Computed values

At the SevenNet-0 (machine-learned potential) level, Ti<sub>3</sub>Ir<sub>2</sub>ZnGa<sub>2</sub>Al (Amm2, #38) (remark: without LO-TO splitting) shows a highest Γ-point phonon frequency of 278 cm-1.